First-principles data

DFT (r2SCAN) predicts that the crystalline HfTiC2/Al2O3 interface, with 2 O/nm² at the interface (remark: a learned potential made the glass; this method failed its lab check) has an effective work function (EWF) of 3.740 eV.

DFT (r2SCAN) gives the TiGe2/BP(001) interface an interface energy of 1.20 J m⁻².

HSE06 + spin-orbit coupling predicts that the junction between In0.1875Al0.375Ga0.4375N and GaN (substrate: GaN(10−10)) has a conduction band lineup (second layer measured from the first layer) of 0.103 eV, a computed bandgap of the first layer of 3.220 eV and a computed bandgap of the second layer of 3.222 eV.

r2SCAN+rVV10 gives GaN(11−20) covered by Tl(0001) (remark: this method failed its lab check) a work of separation W_sep of 0.85 J m⁻², a metal–substrate work of adhesion Wa (not exceeding 2σ_metal) of 0.85 J m⁻² and a contact angle of 35 °.